Formula	Symmetry	System	Theory	Remark	²⁹Si isotropic hyperfine coupling constant [MHz]	Axial component b of the ²⁹Si hyperfine tensor (A∥ = a + 2b) [MHz]
diamond cubic silicon	Fd-3m, No. 227	defect pair of interstitial O and a vacancy (O_i–V_Si), charge -1, spin 1/2, about C2v symmetry, nucleus: Si with 4 Si at 2.36 to 2.37 Å, 6.08 Å from the atom with the most spin, mean of 2 alike	DD-PBE0 on HSE06 geometries	the isotropic part lacks core polarization	-12.2	-1.66